DFT results

We ran r2SCAN+rVV10 on tetragonal (P42/nmc) HfO2 with La on 6.25% of the cation sites and compensating vacancies on 1.56% of the O sites, with the dopants filling adjacent cation planes in turn, normal to the polar phase's b axis (stress-free, Hf30La2O63 cell) (remark: the tetragonal cell is distorted, and is tetragonal only on average) and found that its effective coordination number of La is 7.3, its mean bond length of La is 2.427 Å, its effective coordination number of Hf is 6.6, its mean bond length of Hf is 2.133 Å, its effective coordination number of O is 3.3 and its mean bond length of O is 2.141 Å.
When AlN, layered hexagonal, buckling suppressed by constraint, cation-site dopants Be (12.5%) and Sn (12.5%) (relaxed lattice parameters and positions (zero stress), one Al$_{36}$Be$_{6}$Sn$_{6}$N$_{48}$ SQS, no configurational averaging) is calculated with r²SCAN (remark: not checked against measurements), the lattice constant a is 3.284 Å and the lattice constant c is 4.360 Å.
We ran GGA-PBEsol on W substituting for Al at the coincidence interface of Al3Sc(111) with N-terminated TiN(111) (one solute atom per 0.87 nm², matched at 1:4 surface cells, rotated by 0°, TiN strained by -3.4% and -3.4%) (remark: not checked against measurements; an idealized interface, with no sites tried inside the TiN; a lower, rearranged form isn't counted) and found that its segregation energy from a substitutional site in bulk Al3Sc (negative if bound) (most stable site) is -0.13 eV.
We ran r2SCAN + one-dimensional multiphonon theory with HSE06 coupling on Ti on Hf's site next to interstitial N in monoclinic HfO2 [P21/c] (net spin 0 μB at charge +3 and 1 μB at charge +2, in a metastable form at charge +2) (remark: it has rearranged away from the named sites; from an extrapolated curve; other routes probably dominate; depends on where the coupling is taken; such values missed their lab check badly, and real capture can be far faster) and found that its direct multiphonon capture cross-section at 300 K (electron capture at charge +3) is 1.2e-17 cm².